Computed values

| Compound | Case | Theory | Remark | Result |
|---|---|---|---|---|
| amorphous InGaZnO₄ with a low mass density of 5.53 g cm⁻³ | In atom (bonded to 5 O; 3.64 Å from the defect) at an O vacancy (charge 0; the missing O was bonded to 1 In, 1 Ga and 1 Zn; nearest metals Ga at 1.6 Å, In at 1.8 Å, Zn at 1.9 Å, Zn at 3.1 Å and Zn at 3.1 Å) | LAK on r²SCAN geometries | such values missed their lab check, which had only other elements; a learned potential made the glass; includes a lasting rearrangement of the glass | nuclear quadrupole interaction constant C_Q(¹¹⁵In) 182 MHz |
| amorphous In-Ga-Zn-O (In:Ga:Zn = 4:1:1) | In atom (bonded to 6 O at 2.12 to 2.33 Å), defect-free, quenched sample 3 | HSE06 on r²SCAN geometries | such values missed their lab check, which had only other elements; a learned potential made the glass | nuclear quadrupole interaction constant C_Q(¹¹⁵In) 126 MHz |
| a-InGaO (In:Ga = 3:1) | In atom (neighbours O at 2.07, 2.14, 2.20, 2.21 and 2.27 Å; H at 1.83 Å; nearest metal In at 3.04 Å; 1.83 Å from the defect) at an O vacancy holding two H (charge 0; as two H on metals; the missing O was bonded to 3 In; nearest metals In at 1.9 Å, In at 2.1 Å, In at 2.1 Å, In at 3.7 Å and In at 3.7 Å) | LAK on r²SCAN geometries | such values missed their lab check, which had only other elements; a learned potential made the glass | nuclear quadrupole interaction constant C_Q(¹¹⁵In) -213 MHz; quadrupolar asymmetry parameter ηQ 0.58 |
| In₂O₃ in the amorphous state | In atom (bonded to 6 O; 2.90 Å from the defect) (the higher in coupling of 2 such) at interstitial H (charge -1; as a hydroxyl; nearest metals In at 2.9 Å, In at 2.9 Å, In at 2.9 Å, In at 3.0 Å and In at 3.0 Å) | LAK on r²SCAN geometries | such values missed their lab check, which had only other elements; a learned potential made the glass; it may ionize in a larger cell; metals trap two of the electrons, and in HSE06 such forms are almost never as stable as charge +1; includes a lasting rearrangement of the glass; the sign means little, as η is near 1 | nuclear quadrupole interaction constant C_Q(¹¹⁵In) 220 MHz |